First-principles data

Within HSE06, ScAsSe (I4/mmm, tetragonal) is found to have a calculated energy band gap of 0.00 eV.
Within HSE06, Ru3Ba4PoO12 (C2/m, monoclinic) is found to have a calculated energy band gap of 1.48 eV.
Tl2Hg2UI6 (C2/m) was studied in HSE06, where its calculated energy band gap equals 1.69 eV.
GdCaLi2F8 (I-4, tetragonal) was studied in r2SCAN, where its calculated energy band gap equals 0.00 eV.
Within r2SCAN, ZrHfCN (R3m, rhombohedral) is found to have a calculated energy band gap of 0.00 eV.
Co2Ac3NaO9 (P321, trigonal) was studied in HSE06, where its calculated energy band gap equals 2.36 eV.
Within HSE06, HfVO4 (I41md) is found to have a calculated energy band gap of 2.46 eV.
Li2FrI3 (P-4m2, tetragonal) was studied in HSE06, where its calculated energy band gap equals 4.89 eV.
NiMgK2F6 (P4/mmm, tetragonal) was studied in r2SCAN+U, where its calculated energy band gap equals 5.27 eV.
LiFePt6 (Fm-3m) was studied in r2SCAN, where its calculated energy band gap equals 0.00 eV.
YPbRbO3 (P21/m, monoclinic) was studied in HSE06, where its calculated energy band gap equals 3.94 eV.
La3NiPt2In3 (P-62m) was studied in r2SCAN, where its calculated energy band gap equals 0.00 eV.
Within HSE06, HoTlNa2Br6 (R3, rhombohedral) (remark: 4f levels left out) is found to have a calculated energy band gap of 4.89 eV.
Within HSE06, KLiSnCl6 (P-31c) is found to have a calculated energy band gap of 4.51 eV.
TlNdMo2O8 (P4/nnc) was studied in HSE06 (remark: 4f levels left out), where its calculated energy band gap equals 4.60 eV.
ZrSiAs (Pnma, orthorhombic) was studied in r2SCAN, where its calculated energy band gap equals 0.00 eV.